Task: estimate the SevenNet-l3i5 (machine-learned potential) result for monoclinic ordered Mg0.2Zn0.8O (Cm, #8) (+2% (100) biaxial strain, out-of-plane dimension fixed).
Answer: strain energy 8.727 meV/atom and mean in-plane normal stress in the tension-positive convention 5.436 GPa

Task: estimate the PET-MAD-S 1.6 (machine-learned potential) result for IrNi3GeSi3 (Pm) (-0.75% biaxial strain in the (001) plane).
Answer: strain energy 1.225 meV/atom and mean in-plane normal stress in the tension-positive convention -2.055 GPa

Task: estimate the MACE-MPA-0 (machine-learned potential) result for trigonal InSc2N3 (P-3m1, #164) (strained +1.2% in shear between [0001] and [1-100]).
Answer: strain energy 0.560 meV/atom and shear stress τ 1.240 GPa

Q: What does PET-OMAD-S (machine-learned potential) give for Nb2AlC MAX phase (P63/mmc) (+1.6% biaxial strain in the (11-20) plane, other dimensions held)?
A: The strain energy is 8.647 meV/atom and the mean in-plane normal stress in the tension-positive convention is 5.827 GPa.

Task: estimate the r²SCAN result for marcasite FeS2 (Pnnm) (+3% biaxial strain in the (001) plane, other dimensions held).
Answer: strain energy 26.52 meV/atom and mean in-plane normal stress in the tension-positive convention 10.12 GPa

Q: What does PET-OMAD-S (machine-learned potential) give for an ultrathin sheet of NbHfS4 (in-plane ε_xx = ε_yy = -2%)?
A: The strain energy is 8.062 meV/atom and the average in-plane stress σ_2D (+ tensile, − compressive) is -1.937 N/m.

Task: estimate the SevenNet-l3i5 (machine-learned potential) result for monoclinic Mo2WHfN4 (C2/m, #12) ((001) in-plane biaxial strain of +3%).
Answer: strain energy 16.87 meV/atom and mean in-plane normal stress in the tension-positive convention 9.659 GPa

Q: What does PET-OMat-S (machine-learned potential) give for Ni3CuAl4 (P4/mmm) (+3% uniaxial strain along [001])?
A: The strain energy is 2.615 meV/atom and the uniaxial normal stress (compression negative) is 2.114 GPa.

Q: What does PBE give for orthorhombic LaKSi4 (Pmmm, #47) ((100) in-plane biaxial strain of +3%) (remark: doubtful)?
A: The strain energy is 9.311 meV/atom.

Q: What does revPBE give for an ultrathin sheet of NbCrSe4 (in-plane ε_xx = ε_yy = -1.2%) (remark: doubtful)?
A: The strain energy is 1.901 meV/atom and the average in-plane stress σ_2D (+ tensile, − compressive) is -0.717 N/m.

Task: estimate the PBE result for Ge2SiN4 (P21/m) (+3% biaxial strain in the (001) plane) (remark: doubtful).
Answer: strain energy 23.38 meV/atom

Q: What does PET-OMAD-S (machine-learned potential) give for rhombohedral ordered In0.8Ga0.2Sb (R3m, #160) (uniaxial [11-20] strain of -1%)?
A: The strain energy is 0.562 meV/atom and the uniaxial normal stress (compression negative) is -0.558 GPa.